Crystal; Case; Method; Result
CpH adsorbed on bare NiAl(110); 1.08 intact molecules per nm²; r2SCAN+rVV10; "shortest bond from adsorbate C to surface Ni 2.03 Å; largest change in C-C bond length on adsorption 0.096 Å"
hexafluorobutadiene adsorbed on bare Ni(111); 1.20 intact molecules per nm²; vdW-DF2; shortest bond from adsorbate C to surface Ni 1.96 Å